Within RPBE, the (11-20) surface of HfNi6InGa6 (R-3m) (remark: relaxed again to a volume 8% larger than its try's) is found to have an adsorption energy of O by RPBE of -1.11 eV.
BiTaO4 (P2/c) was studied in r²SCAN, where its net moment equals 0.00 μB per atom.
Sc4Ta2C5 (P2/m) was studied in r²SCAN, where its energy of formation equals -0.75 eV per atom.
Within r²SCAN, Al6 Ca2 O11(100) surface (No. 12) is found to have a surface energy of 1.31 J/m².
Within r²SCAN, Cs6 Ge8 Mg1 (No. 205) is found to have a volume of 42.8 Å³ per atom.
The (001) surface of BiHgF8 (P-1) (atoms: as cut) was studied in r2SCAN+rVV10, where its semilocal ionisation energy equals 10.65 eV and its semilocal electron affinity equals 8.85 eV.
K1 Mn1 O2 (No. 63) was studied in r2SCAN+U, where its volume equals 17.2 Å³ per atom.
Ag20 Au3 Ba4 Cs2 (No. 160) was studied in r2SCAN+rVV10, where its volume equals 24.2 Å³ per atom.
Within r²SCAN, TiNi3Al2 (P-3m1) is found to have a volume of 12.2 Å³ per atom.
Ge3Te2Se (P-3m1) was studied in the study of doping limits (r2SCAN+rVV10, against HSE06's band edges), where its n-type doping limit below the conduction-band bottom equals 0.51 eV, its p-type doping limit above the valence-band top equals -0.78 eV and its lower doping limit equals -0.78 eV.
Within HSE, O7 Pr3 V1 (No. 173) (remark: 4f levels left out) is found to have a computed least direct gap of 4.12 eV and a computed band gap with spin-orbit coupling of 4.12 eV.
F2 Ga5 In1 O8 (No. 12) was studied in rev-vdW-DF2, where its energy of formation equals -2.01 eV per atom.